compound; system; theory; remark; result
amorphous ternary oxide containing indium and gallium in a mole ratio of 1 to 2; "O atom (neighbours Ga at 1.86 Å (which has 4 O), Ga at 1.86 Å (4 O), In at 2.19 Å (5 O); 3.72 Å from the defect) at an O vacancy (charge 0; the missing O was bonded to 1 In and 2 Ga; nearest metals Ga at 1.6 Å, In at 1.7 Å, Ga at 1.9 Å, Ga at 3.0 Å and Ga at 3.4 Å), broadening of 1 eV, energy axis shifted so the ZnO peak matches experiment"; LAK with a full core hole on r2SCAN geometries; "such values missed their lab check; a learned potential made the glass"; "onset of the O K-edge absorption (where the cross-section reaches 0.25 Mb) 532.27 eV; centroid of the O K-edge absorption (over 528 to 548 eV) 538.73 eV; peak energy of the O K-edge absorption (1st of 4 peaks) 533.6 eV; peak energy of the O K-edge absorption (2nd of 4 peaks) 537.6 eV; peak energy of the O K-edge absorption (3rd of 4 peaks) 541.7 eV; peak energy of the O K-edge absorption (4th of 4 peaks) 545.8 eV"
Mo(NH3)(CO)4* → Mo(NH2)(CO)4* + H* on the Mo/N-terminated β-Mo2N(001) surface; -; r2SCAN+rVV10//rev-vdW-DF2; the same calculation in rev-vdW-DF2 missed its lab check; activation barrier from the adsorbed reactant 1.21 eV